Simulation summary

| formula | space group | functional | result |
|---|---|---|---|
| YPt$_{4}$Zn$_{8}$ | I4/mmm | DFT (r2SCAN) | states at Fermi level with spin-orbit coupling 0.38 per eV per atom; cohesive energy with spin-orbit coupling 3.36 eV/atom |
| MgZn2-type HoRe$_{2}$ | - | DFT (r2SCAN) | states at Fermi level with spin-orbit coupling 0.71 per eV per atom |
| Zr$_{3}$CBiN | P$\bar{3}$m1 | DFT (r2SCAN) | states at Fermi level with spin-orbit coupling 0.44 per eV per atom |
| YAu6Zn6 | P6/mmm | DFT (r2SCAN) | states at Fermi level with spin-orbit coupling 0.25 per eV per atom |
| Sr2Au3In4Sn | P-4m2 | DFT (r2SCAN) | states at Fermi level with spin-orbit coupling 0.40 per eV per atom |
| Ti2Ta3Ru | P63/mmc | DFT (r2SCAN) | states at Fermi level with spin-orbit coupling 0.43 per eV per atom; cohesive energy with spin-orbit coupling 6.43 eV/atom |
| BaBi4Cu3O12 | Im-3 | r2SCAN+U | states at Fermi level with spin-orbit coupling 0.12 per eV per atom |
| Co$_{2}$RhPt$_{9}$ | P4/mmm | DFT (r2SCAN) | states at Fermi level with spin-orbit coupling 0.97 per eV per atom; cohesive energy with spin-orbit coupling 5.15 eV/atom |
| Ba2IrGa6 | P-3m1 | DFT (r2SCAN) | states at Fermi level with spin-orbit coupling 0.39 per eV per atom |
| W$_{2}$BeB | Amm2 | DFT (r2SCAN) | states at Fermi level with spin-orbit coupling 0.36 per eV per atom; cohesive energy with spin-orbit coupling 6.66 eV/atom |
| Fr$_{2}$NaAu$_{2}$ | C2/c | DFT (r2SCAN) | states at Fermi level with spin-orbit coupling 0.40 per eV per atom |
| Zr$_{3}$IrPtAuZn$_{3}$ | P$\bar{6}$ | DFT (r2SCAN) | states at Fermi level with spin-orbit coupling 0.49 per eV per atom |
| MgPt2In | Pmm2 | DFT (r2SCAN) | states at Fermi level with spin-orbit coupling 0.26 per eV per atom |
| Zr$_{4}$AuAlN$_{2}$ | P$\bar{6}$m2 | DFT (r2SCAN) | states at Fermi level with spin-orbit coupling 0.42 per eV per atom |
| Ba2ZnGa3Sn4 | P-4m2 | DFT (r2SCAN) | states at Fermi level with spin-orbit coupling 0.24 per eV per atom |
| Au$_{3}$GeSb$_{2}$ | I4/mmm | DFT (r2SCAN) | states at Fermi level with spin-orbit coupling 0.43 per eV per atom |
| Mg$_{2}$Pt$_{3}$In$_{2}$ | R$\bar{3}$m | DFT (r2SCAN) | states at Fermi level with spin-orbit coupling 0.24 per eV per atom |
| Li$_{2}$HgPb | P4/mmm | DFT (r2SCAN) | states at Fermi level with spin-orbit coupling 0.36 per eV per atom |
| ordered SrNi$_{2}$Sn$_{0.5}$Si$_{0.5}$ | P$\bar{3}$m1 | DFT (r2SCAN) | states at Fermi level with spin-orbit coupling 0.58 per eV per atom |
| CuFeAtO6 | P42nm | r2SCAN+U | states at Fermi level with spin-orbit coupling 0.18 per eV per atom |
| BaSn2Bi3 | Pmmn | r2SCAN+rVV10 | states at Fermi level with spin-orbit coupling 0.39 per eV per atom |
| Ta4Mo3Fe | Pmmm | DFT (r2SCAN) | states at Fermi level with spin-orbit coupling 0.54 per eV per atom |
| Ta$_{6}$WMo$_{5}$ | Immm | DFT (r2SCAN) | states at Fermi level with spin-orbit coupling 0.64 per eV per atom |
| LaIrGe$_{2}$Si | I4mm | DFT (r2SCAN) | states at Fermi level with spin-orbit coupling 0.30 per eV per atom |